Calculated properties

Calculations on ZnBeO2 (Pna21) with G0W0@r2SCAN yield a G₀W₀ onset energy for fast impact ionization by hot electrons of 13.5 eV, a fast impact ionisation onset E_onset for holes (G₀W₀) of 17.9 eV, an electron lifetime τ(Ec + 15 eV) from G_0W_0 of 4.76 fs and a calculated G0W0 band gap used for the impact ionization rates of 5.67 eV. With G0W0@r2SCAN, we obtain for Ge1 Hf2 O8 Zr1 (I-42m) a G₀W₀ onset energy for fast impact ionization by hot electrons of 9.2 eV, a fast impact ionisation onset E_onset for holes (G₀W₀) of 17.1 eV, an electron lifetime τ(Ec + 15 eV) from G_0W_0 of 1.27 fs and a calculated G0W0 band gap used for the impact ionization rates of 6.50 eV. Calculations on spinel cadmium thioaluminate with G0W0@r2SCAN yield a G₀W₀ onset energy for fast impact ionization by hot electrons of 7.8 eV, an electron lifetime τ(Ec + 15 eV) from G_0W_0 of 0.73 fs and a calculated G0W0 band gap used for the impact ionization rates of 4.12 eV. In experiments on CdAl2S4 (tetragonal, I-4), the band gap is 4.2 eV (approximate). Calculations on Al2 Hg1 S4 (P-42c) with G0W0@r2SCAN yield a G₀W₀ onset energy for fast impact ionization by hot electrons of 7.8 eV, a fast impact ionisation onset E_onset for holes (G₀W₀) of 12.1 eV, an electron lifetime τ(Ec + 15 eV) from G_0W_0 of 0.73 fs and a calculated G0W0 band gap used for the impact ionization rates of 3.53 eV.